Simulation summary

| Crystal | Symmetry | System | Functional | Calculated band gap E_g [eV] | experiment |
|---|---|---|---|---|---|
| barium metasilicate (BaSiO3) | R-3m, #166 | -1.2% biaxial strain in the (11-20) plane | GLLB-SC | 6.94 | - |
| SnCo2Sc | Fm-3m, #225 | - | HISS | 0.00 | - |
| B2PSb | R3m, #160 | - | LDA | 0.32 | - |
| BiAlBa2O6 | Fm-3m, #225 | - | HSE06 | 1.46 | - |
| Cd2Zn3O5 | Cm | -2.4% uniaxial strain along [100] | HSE06 | 1.59 | Cd0.4Zn0.6O (alloy, wurtzite, P63mc): optical gap = 2.95 eV (direct, electrodeposited polycrystalline film, optical transmission) |
| CsF2 | I4/mmm, #139 | +5.4% shear strain between [110] and [001] | r2SCAN | 0.00 | - |
| ordered Mg0.875Cd0.125O | R-3m, #166 | - | sX-LDA | 3.88 | - |
| AlCo2Cr | Fm-3m, #225 | +2% biaxial strain in the (001) plane, other dimensions held | HSE06 | 0.00 | unstrained AlCo2Cr (L2_1, Fm-3m): band gap = 0 eV (metallic, no gap) |
| gallium(III) arsenide (GaAs) | P4_2/mnm, #136 | +2.4% biaxial strain in the (001) plane | GW (G₀W₀@HSE06) | 1.21 | GaAs (phase not stated): band gap = 1.43 eV (low-temperature grown) |
| Co3Fe2Ge | P-3m1, #164 | -2% uniaxial strain along [0001] | PBEsol+DMFT | 0.00 | - |
| InRhTiMg | F-43m, #216 | - | evGW0@r2SCAN | 0.92 | - |
| GaYN2 | P-4m2, #115 | +1% uniaxial strain along [100], other dimensions held | HSE06 | 1.57 | - |
| PdCoMn4Mo6 | I4/mmm, #139 | - | r2SCAN | 0.00 | - |
| half-Heusler SnPtZr | - | +3% uniaxial strain along [001] | PBEsol | 0.92 | - |
| Li2ClI | I-42d | -1.5% biaxial strain in the (001) plane | PBE0 | 6.25 | - |
| AuTa | Pmma, #51 | - | HSE06 | 0.00 | - |
| SnPdS4 | C2/m, #12 | - | HSE06+D3(BJ) | 1.12 | - |
| TiNb2Al9 | Fmmm | at 10 GPa | r2SCAN | 0.00 | - |
| Ag2Au | I4/mmm | - | LDA | 0.00 | - |
| InAgCuTlCl6 | R3, #146 | - | DD-RSH-CAM | 5.06 | - |
| SnSTe | C2/m | - | SCAN+rVV10 | 0.00 | - |
| strontium trisulfide (SrS3) | Aea2, #41 | - | DD-RSH-CAM | 2.76 | - |
| AlZn2BaGe | Fmm2, #42 | - | HSE06 | 0.00 | - |
| ordered Ge0.375Si0.625 | R3m, #160 | +0.8% uniaxial strain along [0001] | PBEsol | 0.31 | - |